Calculated properties

compound	symmetry	functional	bulk modulus [GPa]
FeNiSi$_{8}$	Cmmm, orthorhombic	r2SCAN meta-GGA	146